DFT results

Y4AlIn3O12 (P-1) was studied in evGW0@r2SCAN, where its calculated minimum vertical band gap equals 5.083 eV. Within PBEsol, Mg2Co2Pb (P4/mbm) is found to have a total magnetic moment per atom of 0.21 Bohr magnetons per atom. TiPt3 (Pmmn) (keeping the TiNi3 lattice) was studied in r2SCAN, where its reflectivity at 589 nm equals 53.00 % and its k (589 nm) equals 2.830. IrPtAg3Al5 (P4mm) was studied in WC, where its DOS within ~0.2 eV of E_F equals 0.302 states/eV per atom. TiAl7 (Fm-3m) was studied in r2SCAN, where its cell parameter a equals 7.979 Å, its volumetric mass density equals 3.096 g/cc and its average nearest-neighbour interatomic distance equals 2.821 Å. Within PBEsol, Pt7Li3 (C2/m) is found to have an average nearest-neighbor distance at the 12-coordinate Pt site of 2.704 Å. Within r2SCAN+D3(BJ), AgIn5 (I4/mcm) (under an applied pressure of 3 GPa) (remark: doubtful) is found to have a DOS within ~0.4 eV of E_F of 0.321 states/eV per atom. La3Si4Sn2 (C2/m) was studied in WC (remark: doubtful: it includes the strain energy of another functional's geometry), where its formation enthalpy equals -0.56 eV/atom. Mg3Lu4Al (P4/mmm) (+1.2% equibiaxial strain in (001)) was studied in LDA, where its calculated band gap E_g equals 0.00 eV. Ca2CdSeO6 (Fm-3m) was studied in SevenNet-0 (machine-learned potential), where its formation enthalpy equals -1.63 eV/atom. CuSnF6 (I4/m) was studied in SevenNet-l3i5 (machine-learned potential), where its formation enthalpy equals -2.13 eV/atom. CrMnAl2 (P4/mmm) was studied in PBEsol (remark: without LO-TO splitting), where its highest Γ-point phonon frequency equals 358 1/cm. Within SevenNet-l3i5 (machine-learned potential), CoFeAl (I4mm) (remark: doubtful: it relaxed to a cell whose proportions differ from the given one's by over 8%) is found to have a formation enthalpy of -0.35 eV/atom. Fe4CoPb2 (R-3m) was studied in MACE-MPA-0 (machine-learned potential), where its volume per atom equals 15.5 Å³/atom. Within PBEsol, Cs2KAsF6 (Fm-3m) is found to have a K_0 of 36 GPa. Within PET-OMAD-S (machine-learned potential), Hg7Se5Te2 (R3m) is found to have an isotropic shear modulus μ (Hill approximation) of 12.11 GPa, an aggregate Young's modulus Y (VRH) of 33.40 GPa, a C11 of 66.75 GPa, a C12 of 37.11 GPa, a C13 of 32.86 GPa and a C33 of 74.60 GPa. Within PBEsol, Ta4Nb7 (P-1) is found to have a DOS within ~0.4 eV of E_F of 1.395 states/eV per atom. Cd4SeSPo2 (Aem2) was studied in HISS, where its calculated band gap E_g equals 0.86 eV. Within PBEsol, CoCu7 (P-6m2) is found to have a DOS within ~0.2 eV of E_F of 0.703 states/eV per atom, a spin polarization ratio near the Fermi energy of -51.05 % and a largest local spin magnetic moment μ_spin of 1.061 Bohr magnetons. Within PBEsol, TaNbV2O6 (R3) is found to have a cell parameter a of 4.934 Å, a unit cell dimension c of 15.06 Å, a volumetric mass density of 7.401 g/cc and an average nearest-neighbour interatomic distance of 2.025 Å. Within PBEsol+D3(BJ), SeO2 (P42/mnm) (remark: doubtful: it includes the strain energy of another functional's geometry) is found to have a structural energy difference relative to the P1 form of 252.6 meV atom⁻¹. Hf5Mo4Fe (P4/mmm) was studied in PBEsol+DMFT, where its highest long-lived on-site d-electron moment in the paramagnetic (PM) phase equals 0.337 Bohr magnetons, its largest instantaneous d-shell magnetic moment equals 1.787 Bohr magnetons and its quasi-particle mass in units of the bare band mass equals 1.171. RbNa2Li3P2 (R-3m) was studied in HSE06, where its volume per atom equals 23.1 Å³/atom. Within rev-vdW-DF2, Ga4S2Se3Te (Pm) is found to have a volumetric mass density of 5.077 g/cc, an average nearest-neighbour interatomic distance of 2.424 Å, a cell parameter a of 6.585 Å, a unit-cell parameter b of 3.654 Å, a unit cell dimension c of 9.621 Å and a β (conventional cell) of 91.61 deg.